{"compound": "gaseous TaBr2", "system": "name: tantalum dibromide", "method": "ωB97M-V//ωB97X-D3(BJ)", "remark": "not checked against measurements; a ground state's spin is unsure", "vertical ionization energy [eV]": 7.91, "ionization energy (adiabatic) [eV]": 7.58, "vertical first electron affinity [eV]": 1.73, "EA_ad [eV]": 1.89, "VDE (anion) [eV]": 1.94}
{"compound": "wurtzite ZnO with Ca on 25% of the cation sites", "system": "(0001) film at 0% biaxial strain, one quasi-random Zn36Ca12O48 cell", "method": "r2SCAN", "remark": "not checked against measurements", "square of the thickness-mode electromechanical coupling factor kt [%]": 19.7}